{"compound": "RuN2", "space_group": "Pnnm", "method": "DFT (LDA)", "mean density of states in a window of roughly ±0.2 eV centred on E_F [states/eV per atom]": 0.481}
{"compound": "HfTi2SSe5", "space_group": "P3m1", "method": "r2SCAN+rVV10", "mean density of states in a window of roughly ±0.2 eV centred on E_F [states/eV per atom]": 0.154}
{"compound": "Ba2PdNiSb2", "space_group": "#187", "system": "+1.2% (0001) biaxial strain", "method": "DFT (r2SCAN)", "mean density of states in a window of roughly ±0.2 eV centred on E_F [states/eV per atom]": 0.698, "spin polarization around the Fermi energy [%]": -39.69, "highest spin magnetic moment among all atomic sites [Bohr magnetons]": 0.418, "strain energy E_s [meV atom⁻¹]": 3.406, "average in-plane normal stress (+ tensile, − compressive) [GPa]": 1.535}
{"compound": "D022 Pd3In", "method": "DFT (r2SCAN)", "mean density of states in a window of roughly ±0.2 eV centred on E_F [states/eV per atom]": 0.383, "average electron speed at the Fermi level [10⁵ m/s]": 6.837}
{"compound": "Cs2Cd2PBi", "space_group": "#99", "system": "keeping the Cs2Cd2AsBi lattice", "method": "DFT (LDA)", "mean density of states in a window of roughly ±0.2 eV centred on E_F [states/eV per atom]": 0.079}
{"compound": "SbSO", "space_group": "I4/mmm", "system": "at 6 GPa", "method": "MS2", "mean density of states in a window of roughly ±0.2 eV centred on E_F [states/eV per atom]": 0.085}
{"compound": "Ru3Ni7", "space_group": "#12", "method": "hybrid DFT (HSE06)", "mean density of states in a window of roughly ±0.2 eV centred on E_F [states/eV per atom]": 0.312, "spin polarization around the Fermi energy [%]": -8.40, "highest spin magnetic moment among all atomic sites [Bohr magnetons]": 2.086}
{"compound": "CoPtNiSi3", "space_group": "#25", "system": "ε_biax = +1% in the (100) plane, all other strains zero", "method": "DFT (PBEsol)", "mean density of states in a window of roughly ±0.2 eV centred on E_F [states/eV per atom]": 0.558, "strain energy E_s [meV atom⁻¹]": 3.098, "average in-plane normal stress (+ tensile, − compressive) [GPa]": 3.710}
{"compound": "Fe7Ni3", "space_group": "#12", "system": "+1% strain applied along the [001] axis", "method": "BEEF-vdW", "mean density of states in a window of roughly ±0.2 eV centred on E_F [states/eV per atom]": 0.991, "spin polarization around the Fermi energy [%]": -40.01, "highest spin magnetic moment among all atomic sites [Bohr magnetons]": 2.476}
{"compound": "Rh5Cu", "space_group": "P-3m1", "method": "hybrid DFT (HSE06)", "mean density of states in a window of roughly ±0.2 eV centred on E_F [states/eV per atom]": 0.846}
{"compound": "monoclinic PdSe2", "method": "LDA (VWN)", "mean density of states in a window of roughly ±0.2 eV centred on E_F [states/eV per atom]": 0.177}
{"compound": "HfZr3Sb2As2", "space_group": "#156", "method": "DFT (LDA)", "remark": "doubtful", "mean density of states in a window of roughly ±0.2 eV centred on E_F [states/eV per atom]": 0.264}
{"compound": "V2NbGe2", "space_group": "#127", "method": "hybrid DFT (HSE06)", "mean density of states in a window of roughly ±0.2 eV centred on E_F [states/eV per atom]": 0.515}
{"compound": "Bi3Se4", "space_group": "#166", "system": "+2% strain applied along the [0001] axis", "method": "DFT (LDA)", "mean density of states in a window of roughly ±0.2 eV centred on E_F [states/eV per atom]": 0.380}
{"compound": "Zr2VNiGe2", "space_group": "P-4m2", "method": "hybrid DFT (HSE06)", "mean density of states in a window of roughly ±0.2 eV centred on E_F [states/eV per atom]": 0.380, "spin polarization around the Fermi energy [%]": -3.96, "highest spin magnetic moment among all atomic sites [Bohr magnetons]": 1.753}
{"compound": "Mg2ScMoO6", "space_group": "C2/m", "method": "AM05", "mean density of states in a window of roughly ±0.2 eV centred on E_F [states/eV per atom]": 0.284, "spin polarization around the Fermi energy [%]": 76.46, "highest spin magnetic moment among all atomic sites [Bohr magnetons]": 0.730}
{"compound": "A15 Cr3Pt", "method": "optPBE-vdW", "mean density of states in a window of roughly ±0.2 eV centred on E_F [states/eV per atom]": 1.491}
{"compound": "SbS", "space_group": "#216", "method": "rVV10", "mean density of states in a window of roughly ±0.2 eV centred on E_F [states/eV per atom]": 0.709, "average electron speed at the Fermi level [10⁵ m/s]": 6.194, "ΔE relative to P-3m1 [meV atom⁻¹]": 478.2}
{"compound": "Lu2GeSe", "space_group": "#166", "system": "keeping the Lu2SiSe lattice", "method": "DFT (PBEsol)", "mean density of states in a window of roughly ±0.2 eV centred on E_F [states/eV per atom]": 0.231, "average electron speed at the Fermi level [10⁵ m/s]": 5.352, "G_VRH [GPa]": 47.87, "isotropic Young's modulus in the Voigt–Reuss–Hill (VRH) scheme [GPa]": 119.5, "elastic stiffness constant C11 [GPa]": 133.0, "elastic stiffness constant C12 [GPa]": 46.35}
{"compound": "PtPd5", "space_group": "#12", "method": "DFT (LDA)", "mean density of states in a window of roughly ±0.2 eV centred on E_F [states/eV per atom]": 2.121}
{"compound": "ZrTeS2", "space_group": "Pm", "method": "DFT (LDA)", "mean density of states in a window of roughly ±0.2 eV centred on E_F [states/eV per atom]": 0.099}
{"compound": "PtAgSn6", "space_group": "#148", "method": "MS-B86bl", "mean density of states in a window of roughly ±0.2 eV centred on E_F [states/eV per atom]": 0.444}
{"compound": "Ta3NbW2Ag2", "space_group": "#25", "method": "rVV10", "mean density of states in a window of roughly ±0.2 eV centred on E_F [states/eV per atom]": 0.849}
{"compound": "Hf2CoCu3Al2", "space_group": "#156", "method": "optB88-vdW", "mean density of states in a window of roughly ±0.2 eV centred on E_F [states/eV per atom]": 0.542}